Within HSE06 + spin-orbit coupling, hole transport in Ba2AuN (R-3m) is found to have a Seebeck coefficient at 600 K (doping 1e+18 per cm³) of 715 μV/K, a Seebeck coefficient at 600 K (doping 1e+19 per cm³) of 518 μV/K, a Seebeck coefficient at 600 K (doping 1e+20 per cm³) of 323 μV/K and a Seebeck coefficient at 600 K (doping 1e+21 per cm³) of 142 μV/K.
Hole transport in mercury telluride (P3_221) was studied in r²SCAN + spin-orbit coupling (remark: The undoped crystal's own electrons and holes change the coefficient by 10 μV/K or more up to 10¹⁸ per cm³ at 600 K and up to 10¹⁹ at 900 K, and the second set's often at heavier doping and lower temperature too. Those values, of which some even have their sign reversed, hang on the gap, and on giving electrons and holes the same relaxation time. r2SCAN usually makes a gap too narrow. HSE06 gives these bands a gap of 0.89 eV), where its Seebeck coefficient at 600 K (doping 1e+18 per cm³) equals 557 μV/K, its Seebeck coefficient at 600 K (doping 1e+19 per cm³) equals 433 μV/K, its Seebeck coefficient at 600 K (doping 1e+20 per cm³) equals 240 μV/K and its Seebeck coefficient at 600 K (doping 1e+21 per cm³) equals 88 μV/K.
Within HSE06 + spin-orbit coupling, electron carriers in Sn2TeS6 (P-31m) is found to have a Seebeck coefficient at 600 K (doping 1e+18 per cm³) of -676 μV/K, a Seebeck coefficient at 600 K (doping 1e+19 per cm³) of -478 μV/K, a Seebeck coefficient at 600 K (doping 1e+20 per cm³) of -285 μV/K and a Seebeck coefficient at 600 K (doping 1e+21 per cm³) of -114 μV/K.
Within HSE06 + spin-orbit coupling, hole transport in antifluorite sodium sulfide (Fm-3m) is found to have a Seebeck coefficient at 600 K (doping 1e+18 per cm³) of 864 μV/K, a Seebeck coefficient at 600 K (doping 1e+19 per cm³) of 666 μV/K, a Seebeck coefficient at 600 K (doping 1e+20 per cm³) of 468 μV/K and a Seebeck coefficient at 600 K (doping 1e+21 per cm³) of 274 μV/K.
Within r²SCAN + spin-orbit coupling, electron carriers in KC3O5N4H (P-1) (remark: The electrons are so heavy that they may hop rather than move in bands, which the calculation assumes) is found to have a Seebeck coefficient at 600 K (doping 1e+18 per cm³) of -783 μV/K, a Seebeck coefficient at 600 K (doping 1e+19 per cm³) of -584 μV/K, a Seebeck coefficient at 600 K (doping 1e+20 per cm³) of -386 μV/K and a Seebeck coefficient at 600 K (doping 1e+21 per cm³) of -182 μV/K.
Within HSE06 + spin-orbit coupling, hole transport in ordered Cd0.2Zn0.8Se (I-4m2) is found to have a Seebeck coefficient at 600 K (doping 1e+18 per cm³) of 593 μV/K, a Seebeck coefficient at 600 K (doping 1e+19 per cm³) of 396 μV/K, a Seebeck coefficient at 600 K (doping 1e+20 per cm³) of 209 μV/K and a Seebeck coefficient at 600 K (doping 1e+21 per cm³) of 75 μV/K.
Within r²SCAN + spin-orbit coupling, hole transport in Pr2NCl3 (Ibam) is found to have a Seebeck coefficient at 600 K (doping 1e+18 per cm³) of 790 μV/K, a Seebeck coefficient at 600 K (doping 1e+19 per cm³) of 592 μV/K, a Seebeck coefficient at 600 K (doping 1e+20 per cm³) of 394 μV/K and a Seebeck coefficient at 600 K (doping 1e+21 per cm³) of 196 μV/K.
Within r²SCAN + spin-orbit coupling, electron carriers in BaAl4O7 (Pnma) is found to have a Seebeck coefficient at 600 K (doping 1e+18 per cm³) of -474 μV/K, a Seebeck coefficient at 600 K (doping 1e+19 per cm³) of -279 μV/K and a Seebeck coefficient at 600 K (doping 1e+20 per cm³) of -113 μV/K.
Within HSE06 + spin-orbit coupling, electron carriers in cuprous oxide (Fd-3m) is found to have a Seebeck coefficient at 600 K (doping 1e+18 per cm³) of -584 μV/K, a Seebeck coefficient at 600 K (doping 1e+19 per cm³) of -386 μV/K, a Seebeck coefficient at 600 K (doping 1e+20 per cm³) of -197 μV/K and a Seebeck coefficient at 600 K (doping 1e+21 per cm³) of -59 μV/K.
Electron carriers in Ba2InAsS5 (Cmc2_1) was studied in r²SCAN + spin-orbit coupling, where its Seebeck coefficient at 600 K (doping 1e+18 per cm³) equals -645 μV/K, its Seebeck coefficient at 600 K (doping 1e+19 per cm³) equals -446 μV/K, its Seebeck coefficient at 600 K (doping 1e+20 per cm³) equals -250 μV/K and its Seebeck coefficient at 600 K (doping 1e+21 per cm³) equals -60 μV/K.
Hole transport in HoPdBi (F-43m) was studied in r²SCAN + spin-orbit coupling (remark: The undoped crystal's own electrons and holes change the coefficient by 10 μV/K or more up to 10¹⁹ per cm³ at 300 K, up to 10²⁰ at 600 K and up to 10²⁰ at 900 K, and the second set's often at heavier doping and lower temperature too. Those values, of which some even have their sign reversed, hang on the gap, and on giving electrons and holes the same relaxation time. In the DFT code and without spin-orbit coupling, HSE06 gives these bands a gap of 0.15 eV), where its Seebeck coefficient at 600 K (doping 1e+18 per cm³) equals -38 μV/K, its Seebeck coefficient at 600 K (doping 1e+19 per cm³) equals -3 μV/K and its Seebeck coefficient at 600 K (doping 1e+20 per cm³) equals 104 μV/K.
Within HSE06 + spin-orbit coupling, electrons in inverse spinel MgGa2O4 (Imma) is found to have a Seebeck coefficient at 600 K (doping 1e+18 per cm³) of -425 μV/K, a Seebeck coefficient at 600 K (doping 1e+19 per cm³) of -233 μV/K and a Seebeck coefficient at 600 K (doping 1e+20 per cm³) of -81 μV/K.
Within r²SCAN + spin-orbit coupling, electrons in Zn2Te3O8 (C2/c) is found to have a Seebeck coefficient at 600 K (doping 1e+18 per cm³) of -736 μV/K, a Seebeck coefficient at 600 K (doping 1e+19 per cm³) of -537 μV/K, a Seebeck coefficient at 600 K (doping 1e+20 per cm³) of -338 μV/K and a Seebeck coefficient at 600 K (doping 1e+21 per cm³) of -138 μV/K.
Within HSE06 + spin-orbit coupling, hole transport in barium hexafluorophosphate (P-4m2) (remark: The holes are so heavy that they may hop rather than move in bands, which the calculation assumes) is found to have a Seebeck coefficient at 600 K (doping 1e+18 per cm³) of 854 μV/K, a Seebeck coefficient at 600 K (doping 1e+19 per cm³) of 656 μV/K, a Seebeck coefficient at 600 K (doping 1e+20 per cm³) of 457 μV/K and a Seebeck coefficient at 600 K (doping 1e+21 per cm³) of 257 μV/K.
Hole transport in ZrNbO4F (P222_1) was studied in HSE06 + spin-orbit coupling, where its Seebeck coefficient at 600 K (doping 1e+18 per cm³) equals 737 μV/K, its Seebeck coefficient at 600 K (doping 1e+19 per cm³) equals 539 μV/K, its Seebeck coefficient at 600 K (doping 1e+20 per cm³) equals 344 μV/K and its Seebeck coefficient at 600 K (doping 1e+21 per cm³) equals 168 μV/K.
Electron carriers in AlGeSe (R-3m) was studied in r²SCAN + spin-orbit coupling (remark: The undoped crystal's own electrons and holes change the coefficient by 10 μV/K or more up to 10¹⁸ per cm³ at 900 K, and the second set's often at heavier doping and lower temperature too. Those values hang on the gap, and on giving electrons and holes the same relaxation time. r2SCAN usually makes a gap too narrow. HSE06 gives these bands a gap of 1.27 eV), where its Seebeck coefficient at 600 K (doping 1e+18 per cm³) equals -640 μV/K, its Seebeck coefficient at 600 K (doping 1e+19 per cm³) equals -442 μV/K, its Seebeck coefficient at 600 K (doping 1e+20 per cm³) equals -247 μV/K and its Seebeck coefficient at 600 K (doping 1e+21 per cm³) equals -90 μV/K.
Within r²SCAN + spin-orbit coupling, hole transport in lutetium oxysulfide (P-3m1) is found to have a Seebeck coefficient at 600 K (doping 1e+18 per cm³) of 682 μV/K, a Seebeck coefficient at 600 K (doping 1e+19 per cm³) of 485 μV/K, a Seebeck coefficient at 600 K (doping 1e+20 per cm³) of 290 μV/K and a Seebeck coefficient at 600 K (doping 1e+21 per cm³) of 110 μV/K.
Electron carriers in Y3CuSiS7 (P6_3) was studied in HSE06 + spin-orbit coupling, where its Seebeck coefficient at 600 K (doping 1e+18 per cm³) equals -600 μV/K, its Seebeck coefficient at 600 K (doping 1e+19 per cm³) equals -402 μV/K, its Seebeck coefficient at 600 K (doping 1e+20 per cm³) equals -209 μV/K and its Seebeck coefficient at 600 K (doping 1e+21 per cm³) equals -41 μV/K.
Within HSE06 + spin-orbit coupling, electron carriers in germanium triphosphide (R-3m) is found to have a Seebeck coefficient at 600 K (doping 1e+18 per cm³) of 5 μV/K, a Seebeck coefficient at 600 K (doping 1e+19 per cm³) of 5 μV/K, a Seebeck coefficient at 600 K (doping 1e+20 per cm³) of 5 μV/K and a Seebeck coefficient at 600 K (doping 1e+21 per cm³) of 7 μV/K.
Electrons in Ba2InTaO6 (Fm-3m) was studied in HSE06 + spin-orbit coupling, where its Seebeck coefficient at 600 K (doping 1e+18 per cm³) equals -837 μV/K, its Seebeck coefficient at 600 K (doping 1e+19 per cm³) equals -638 μV/K, its Seebeck coefficient at 600 K (doping 1e+20 per cm³) equals -440 μV/K and its Seebeck coefficient at 600 K (doping 1e+21 per cm³) equals -245 μV/K.
Within r²SCAN + spin-orbit coupling, electrons in cubic double perovskite Sr2MgTeO6 (Fm-3m) is found to have a Seebeck coefficient at 600 K (doping 1e+18 per cm³) of -466 μV/K, a Seebeck coefficient at 600 K (doping 1e+19 per cm³) of -272 μV/K and a Seebeck coefficient at 600 K (doping 1e+20 per cm³) of -106 μV/K.
Within r²SCAN + spin-orbit coupling, electrons in Sr2Zr7O16 (R-3) is found to have a Seebeck coefficient at 600 K (doping 1e+18 per cm³) of -810 μV/K, a Seebeck coefficient at 600 K (doping 1e+19 per cm³) of -612 μV/K, a Seebeck coefficient at 600 K (doping 1e+20 per cm³) of -413 μV/K and a Seebeck coefficient at 600 K (doping 1e+21 per cm³) of -217 μV/K.
Within HSE06 + spin-orbit coupling, hole transport in chalcopyrite-ordered GaSb0.5As0.5 is found to have a Seebeck coefficient at 600 K (doping 1e+18 per cm³) of 514 μV/K, a Seebeck coefficient at 600 K (doping 1e+19 per cm³) of 319 μV/K, a Seebeck coefficient at 600 K (doping 1e+20 per cm³) of 151 μV/K and a Seebeck coefficient at 600 K (doping 1e+21 per cm³) of 58 μV/K.
Electrons in Ag2HgSnS4 (I-42m) was studied in HSE06 + spin-orbit coupling, where its Seebeck coefficient at 600 K (doping 1e+18 per cm³) equals -334 μV/K, its Seebeck coefficient at 600 K (doping 1e+19 per cm³) equals -156 μV/K and its Seebeck coefficient at 600 K (doping 1e+20 per cm³) equals -51 μV/K.
Within r²SCAN + spin-orbit coupling, holes in RhGa3 (P42/mnm) (remark: The undoped crystal's own electrons and holes change the coefficient by 10 μV/K or more up to 10²¹ per cm³ at 300 K, up to 10²¹ at 600 K and up to 10²¹ at 900 K, and the second set's often at heavier doping and lower temperature too. Those values, of which some even have their sign reversed, hang on the overlap, and on giving electrons and holes the same relaxation time. HSE06 gives these bands no gap) is found to have a Seebeck coefficient at 600 K (doping 1e+18 per cm³) of -1 μV/K, a Seebeck coefficient at 600 K (doping 1e+19 per cm³) of -1 μV/K, a Seebeck coefficient at 600 K (doping 1e+20 per cm³) of 2 μV/K and a Seebeck coefficient at 600 K (doping 1e+21 per cm³) of 17 μV/K.
Hole transport in Ba2MgAs2 (Cmc2_1) was studied in r²SCAN + spin-orbit coupling (remark: The undoped crystal's own electrons and holes change the coefficient by 10 μV/K or more up to 10¹⁸ per cm³ at 900 K, and the second set's often at heavier doping and lower temperature too. Those values hang on the gap, and on giving electrons and holes the same relaxation time. r2SCAN usually makes a gap too narrow. HSE06 gives these bands a gap of 1.40 eV), where its Seebeck coefficient at 600 K (doping 1e+18 per cm³) equals 574 μV/K, its Seebeck coefficient at 600 K (doping 1e+19 per cm³) equals 378 μV/K, its Seebeck coefficient at 600 K (doping 1e+20 per cm³) equals 201 μV/K and its Seebeck coefficient at 600 K (doping 1e+21 per cm³) equals 76 μV/K.
Holes in Ba3Sc2F12 (P4/mbm) was studied in r²SCAN + spin-orbit coupling (remark: The holes are so heavy that they may hop rather than move in bands, which the calculation assumes), where its Seebeck coefficient at 600 K (doping 1e+18 per cm³) equals 807 μV/K, its Seebeck coefficient at 600 K (doping 1e+19 per cm³) equals 609 μV/K, its Seebeck coefficient at 600 K (doping 1e+20 per cm³) equals 411 μV/K and its Seebeck coefficient at 600 K (doping 1e+21 per cm³) equals 218 μV/K.
Hole transport in benitoite-type KMgP3O9 was studied in HSE06 + spin-orbit coupling, where its Seebeck coefficient at 600 K (doping 1e+18 per cm³) equals 762 μV/K, its Seebeck coefficient at 600 K (doping 1e+19 per cm³) equals 564 μV/K, its Seebeck coefficient at 600 K (doping 1e+20 per cm³) equals 365 μV/K and its Seebeck coefficient at 600 K (doping 1e+21 per cm³) equals 168 μV/K.
Within HSE06 + spin-orbit coupling, hole transport in orthorhombic potassium thioantimonate is found to have a Seebeck coefficient at 600 K (doping 1e+18 per cm³) of 726 μV/K, a Seebeck coefficient at 600 K (doping 1e+19 per cm³) of 528 μV/K, a Seebeck coefficient at 600 K (doping 1e+20 per cm³) of 332 μV/K and a Seebeck coefficient at 600 K (doping 1e+21 per cm³) of 151 μV/K.
Electrons in SrIrIn4 (Pmma) was studied in HSE06 + spin-orbit coupling, where its Seebeck coefficient at 600 K (doping 1e+18 per cm³) equals 3 μV/K, its Seebeck coefficient at 600 K (doping 1e+19 per cm³) equals 3 μV/K, its Seebeck coefficient at 600 K (doping 1e+20 per cm³) equals 4 μV/K and its Seebeck coefficient at 600 K (doping 1e+21 per cm³) equals 5 μV/K.
Within HSE06 + spin-orbit coupling, electron carriers in ZnBeS2 (Pmn2_1) is found to have a Seebeck coefficient at 600 K (doping 1e+18 per cm³) of -512 μV/K, a Seebeck coefficient at 600 K (doping 1e+19 per cm³) of -319 μV/K, a Seebeck coefficient at 600 K (doping 1e+20 per cm³) of -161 μV/K and a Seebeck coefficient at 600 K (doping 1e+21 per cm³) of -55 μV/K.
Electrons in Ba2SiSe4 (P21/m) was studied in r²SCAN + spin-orbit coupling, where its Seebeck coefficient at 600 K (doping 1e+18 per cm³) equals -632 μV/K, its Seebeck coefficient at 600 K (doping 1e+19 per cm³) equals -434 μV/K, its Seebeck coefficient at 600 K (doping 1e+20 per cm³) equals -242 μV/K and its Seebeck coefficient at 600 K (doping 1e+21 per cm³) equals -94 μV/K.